First-principles data

Hf5Zn3(110) (P4/mmm, no. 123), 11.3 Å film by N12 -> electronic density of states near the Fermi level (within about 0.2 eV) 0.927 states/eV per atom
CrAl, (110) film, about 11 Å thick, with In for the outermost Al by r2SCAN (remark: doubtful) -> electronic density of states near the Fermi level (within about 0.2 eV) 0.544 states/eV per atom, spin polarisation near the Fermi level 8.44 %, largest local spin magnetic moment μ_spin 3.283 μB
Mg4Bi2N(100) (I4/mmm, no. 139), 6.5 Å film by PBEsol -> electronic density of states near the Fermi level (within about 0.2 eV) 0.436 states/eV per atom
Mg4IrPtIn2 (P-6m2, no. 187) by LDA -> electronic density of states near the Fermi level (within about 0.2 eV) 0.496 states/eV per atom